First-principles data

Cl₃Np (space group P6₃/m); PBEsol+U; largest spin moment on one atom: 4.040 μB
KInS2 (space group Pna21), +1% biaxial strain in the (100) plane; GGA-PBEsol; calculated band gap: 2.01 eV
chalcopyrite CuGaS₂, uniaxial [110] strain of -1%; SCAN0; calculated band gap: 3.10 eV [experimental value: unstrained CuGaS2 (chalcopyrite, I-42d): band gap 2.43 eV (300 K)]
Ag₂InS₄Sc (space group P222₁); r²SCAN; formation energy: -0.94 eV per atom
AsBa₄BrTe₂ (space group I4/mmm); HSE; calculated band gap: 1.45 eV
Sn5TeSe4 (space group C2/m), at 3 GPa; TM; calculated band gap: 0.00 eV [experimental value: SnSe0.8Te0.2 (alloy, Pnma) at ambient pressure: optical gap 0.6 eV (298 K, Te content approximately 20%, near solubility limit)]
Gd₃O₃Sb (space group C2/m), under 10 GPa pressure; HSE (remark: not the ground state); net magnetic moment: 3.00 μB per atom
Mn2Ir3Zn (space group P4/mmm); LDA (remark: not the ground state); calculated band gap: 0.00 eV
CaInRu (space group Pnma); GGA-PBEsol; lowest optical phonon at the zone centre (negative if imaginary): 55.40 cm⁻¹
YPd5Al2 (space group I4/mmm), at 5 GPa; BEEF-vdW; density of states within about 0.2 eV of the Fermi level: 0.288 states/eV per atom
KO₃Ta (space group Cmmm); HSE; transverse speed of sound in a polycrystal: 3.217 km/s; elastic Debye temperature: 450.6 K [experimental value: KO3Ta (cubic perovskite, Pm-3m): Debye temperature 594 K (from elastic constants, low-temperature limit)]
F₆KTa (space group P4₂/mcm); HSE; calculated smallest direct gap: 8.736 eV; elastic constant C11: 27.71 GPa; elastic constant C12: 14.84 GPa; elastic constant C13: 11.71 GPa; elastic constant C33: 24.23 GPa; elastic constant C44: 0.07 GPa